crystal & symmetry & system & functional & remark & result \\
\hline
SSeSr$_3$Te & C2/m & - & PBEsol & doubtful: it relaxed to a cell whose proportions differ from the given one's by over 8% & hole mass (harmonic mean over directions) 0.392 m_e; energy of mixing from Sr3SeTe2 and Sr3SeS2 in the P-3m1 structure 37.66 meV/atom \\
Ti3Pt2NiSi3 & P3m1 & (11-20) surface, 8.1 Å film & r²SCAN & - & mean distance to the nearest neighbour 2.392 Å; distance between the film's outermost nuclei 6.306 Å; shortest distance between two atoms 2.272 Å \\
RuCo2Ni3Al6 & I4mm & neutral Ni vacancy (site 2 of 3), 24-atom cell & HISS & - & density of states within about 0.4 eV of the Fermi level 0.183 states/eV per atom; spin polarisation near the Fermi level 6.12 %; net spin moment of the cell 5.218 μB; largest spin moment on one atom 1.563 μB \\
Au$_2$Cu$_3$ & P4/m & platinum-on-gold substitution, on 1 of 12 sublattice sites & HISS & - & density of states within about 0.4 eV of the Fermi level 0.196 states/eV per atom \\